clean Si(001)-2×1, band of the bend of SiH bonded to three Si (2 modes per cell) at the reacting site after the step Si2H6(g) → Si2H5* + H* (at neighbouring atoms of two dimers in one row (bare Si and bare Ge)), 2.4 nm² cell
functional: r²SCAN+rVV10
remark: the product may have lower forms
harmonic vibrational frequency (intensity-weighted average): 624 cm^-1
harmonic band position after H → D exchange: 458 cm^-1

α-cristobalite SiO2(101) with a single-silanol density of 4.9 nm⁻², band of the O-H stretch of hydrogen-bonded OH bonded to Si (the lower in wavenumber of 2 such; one mode per cell) at the reacting site after the step O-SiH3* + H2O → O-SiH2(OH)* + H2 (earlier: SiH3(NiPr2) binds at O-H and loses NiPr2 as HNiPr2), lateral cell size 1.6 nm²
functional: rev-vdW-DF2
remark: such values missed their lab check in r2SCAN+rVV10; the product may have lower forms
band position (harmonic approximation): 3285 cm^-1